First-principles data

the reaction Al(C2H5)3Br* + TiBr3* → Al(C2H5)2Br* + Ti(C2H5)Br3* on Al-terminated Al3Ti(110) by rev-vdW-DF2 (remark: this method missed its lab check; the program warned about an electronic state; the barrier may be too low, as DFT didn't follow the whole path; a reactant or product has no intact minimum) → energy barrier measured from the isolated adsorbed reactants 0.38 eV
step in which adsorbed CCHCHCHCCH2CH2CO and adsorbed O react to give adsorbed CCHCHCHCCHCH2CO and adsorbed OH on Rh(111) by r2SCAN+rVV10//rev-vdW-DF2 (remark: the same calculation in rev-vdW-DF2 missed its lab check; the slab's lower magnetic state isn't used) → energy barrier measured from the isolated adsorbed reactants 1.31 eV
reaction cymene* + O* → cyclo[C(C(CH3)2)CHCHC(CH3)CHCH]* + OH* on Ru(0001), cymene: p-cymene by r2SCAN+rVV10//rev-vdW-DF2 (remark: the same calculation in rev-vdW-DF2 missed its lab check) → energy barrier measured from the isolated adsorbed reactants 1.58 eV
step in which adsorbed WOF4 and adsorbed Al react to give adsorbed WOF3 and adsorbed AlF on W(110) by r2SCAN+rVV10//rev-vdW-DF2 (remark: the same calculation in rev-vdW-DF2 missed its lab check; the path may rise further; only an estimate, as no saddle converged) → energy barrier measured from the isolated adsorbed reactants 0.05 eV